{"compound": "monoclinic zinc tungstate", "method": "r²SCAN", "elongation of the equilibrium shape": 1.07, "flatness of the equilibrium shape": 1.72, "share of the equilibrium shape on its main form of face [%]": 28, "mean surface energy of the equilibrium shape [J/m²]": 0.693, "formation energy of a 5 nm particle [eV per atom]": -2.077, "sphericity of the equilibrium shape": 0.89}
{"compound": "hexagonal LaNi₃Cu₂(112̄1) surface", "space_group": "#191", "system": "spin-paired calculation", "method": "GGA-PBEsol", "work function [eV]": 3.98}
{"compound": "orthorhombic AlB₃₁N₃₂", "space_group": "#44", "method": "HSE06+D3", "computed band gap [eV]": 5.50}
{"compound": "orthorhombic Mg₂InPN₄", "space_group": "#31", "method": "a calculation of effective masses (r2SCAN on HSE06's structure, without spin-orbit coupling)", "density-of-states mass of the electrons [mₑ]": 0.31, "density-of-states mass of the holes [mₑ]": 4.07, "mean hole mass [mₑ]": 2.00, "electrons' least distance to the next band, among the states near their edge [eV]": 1.41, "electron mass in the lightest direction [mₑ]": 0.23, "electron mass in the heaviest direction [mₑ]": 0.37}
{"compound": "cubic YZr₃N₄", "space_group": "#221", "method": "r²SCAN", "bulk modulus [GPa]": 239}
{"compound": "tetragonal ZrTaN₂(1 1 0) surface", "space_group": "#123", "method": "r²SCAN", "surface energy [J/m2]": 1.35}
{"compound": "triclinic Zn₁₂ThSi₅O₂₄", "space_group": "#1", "method": "r2SCANh", "formation energy [eV/atom]": -2.29}
{"compound": "monoclinic LiVMoO₆", "space_group": "#11", "method": "HSE", "computed band gap [eV]": 4.21}
{"compound": "orthorhombic LiSrAs(1 1 1) surface", "space_group": "#62", "method": "r²SCAN", "surface energy [J/m2]": 0.78}
{"compound": "triclinic Ba₅In₅O₁₂", "space_group": "#2", "method": "r²SCAN", "remark": "with most of the surface rearranged", "elongation of the equilibrium shape": 1.19, "flatness of the equilibrium shape": 1.36, "share of the equilibrium shape on its main form of face [%]": 32, "mean surface energy of the equilibrium shape [J/m²]": 0.508, "formation energy of a 5 nm particle [eV per atom]": -2.149, "sphericity of the equilibrium shape": 0.87}
{"compound": "tetragonal Mg₂SnSe₄", "space_group": "#82", "method": "HSE", "computed least direct gap [eV]": 2.34, "computed band gap with spin-orbit coupling [eV]": 2.21}
{"compound": "orthorhombic ordered Sr₀.₇₅Ca₀.₂₅O", "space_group": "#65", "method": "HSE", "computed band gap [eV]": 4.81}